First-principles data

Compound, Case, Theory, Remark, Average effective coordination number of Ge, Mean Ge–ligand bond length [Å], avg. Ge partial charge (Bader) [e], Average bond vector change in regions remote from the dopants [Å]
"free-standing Hf0.5Zr0.5O2 slab (parent phase: monoclinic P21/c, orientation: (111), cation layers: 6)", "Hf and Zr in alternate planes, bare, doped with 1 Ge for Hf per 49 Å² cell, dopants in the middle layers", r2SCAN+rVV10, not checked against measurements, 5.7, 1.931, 2.50, 0.04